| Compound | Case | Theory | Remark | Result |
|---|---|---|---|---|
| amorphous indium gallium oxide with an atomic In:Ga ratio of 2:1 | O atom (bonded to 1 In and 2 Ga; to 2 In and 2 Ga without the defect; 2.00 Å from the defect) at interstitial H (charge +1; as a hydroxyl; nearest metals In at 2.5 Å, Ga at 2.6 Å, In at 2.6 Å, Ga at 2.8 Å and In at 2.8 Å) | HSE06 on r2SCAN geometries | such values missed their lab check; a learned potential made the glass | ¹⁷O QCC (C_Q) 3.47 MHz |
| amorphous gallium zinc oxide with an atomic Ga:Zn ratio of 1:1 | O atom (bonded to 2 Ga and 1 Zn at 1.82 to 1.96 Å), sample 3, generated by quenching, no defect introduced | HSE06 on r2SCAN geometries | such values missed their lab check; a learned potential made the glass | ¹⁷O QCC (C_Q) 4.65 MHz |
| amorphous gallium zinc oxide with an atomic Ga:Zn ratio of 2:1 | O atom (bonded to 2 Ga and 1 Zn; 2.33 Å from the defect) at an O vacancy (charge +2; the missing O was bonded to 3 Ga; nearest metals Ga at 1.7 Å, Ga at 1.9 Å, Ga at 2.5 Å, Ga at 3.3 Å and Zn at 3.3 Å) | LAK on r2SCAN geometries | such values missed their lab check; a learned potential made the glass; includes a lasting rearrangement of the glass | ¹⁷O QCC (C_Q) -4.10 MHz |
| amorphous indium gallium oxide with an atomic In:Ga ratio of 1:2 | O atom (bonded to 1 In and 2 Ga; 3.18 Å from the defect) at an O vacancy (charge 0; the missing O was bonded to 2 In and 1 Ga; nearest metals Ga at 1.4 Å, In at 2.1 Å, In at 2.5 Å, Ga at 2.9 Å and Ga at 3.3 Å) | HSE06 on r2SCAN geometries | such values missed their lab check; a learned potential made the glass; the sign means little, as η is near 1 | ¹⁷O QCC (C_Q) 4.81 MHz |
| amorphous Ga2O3 | O atom (bonded to 3 Ga at 1.84 to 1.92 Å), defect-free, quenched sample 6 | r²SCAN | such values missed their lab check; a learned potential made the glass | ¹⁷O QCC (C_Q) 5.30 MHz; ηQ 0.19 |
| amorphous In-Ga-Zn oxide (In:Ga:Zn = 1:4:1) | O atom (bonded to 2 In and 1 Ga; 2.82 Å from the defect) at an O vacancy holding one H (charge -1; as H on metal; the missing O was bonded to 3 Ga; nearest metals Ga at 1.7 Å, Ga at 1.7 Å, Ga at 1.7 Å, Ga at 3.5 Å and Ga at 3.7 Å) | r²SCAN | such values missed their lab check; a learned potential made the glass; metals trap two of the electrons, and in HSE06 such forms are almost never as stable as charge +1 | ¹⁷O QCC (C_Q) 5.13 MHz; ηQ 0.62 |
| amorphous In-Ga oxide (In:Ga = 3:1) | O atom (bonded to 1 In and 2 Ga at 1.82 to 2.14 Å), defect-free, quenched sample 7 | r²SCAN | such values missed their lab check; a learned potential made the glass | ¹⁷O QCC (C_Q) 4.79 MHz; ηQ 0.68 |
| amorphous gallium zinc oxide with an atomic Ga:Zn ratio of 5:1 | O atom (bonded to 2 Ga and 1 Zn at 1.86 to 1.94 Å), sample 3, generated by quenching, no defect introduced | HSE06 on r2SCAN geometries | such values missed their lab check; a learned potential made the glass | ¹⁷O QCC (C_Q) 4.60 MHz |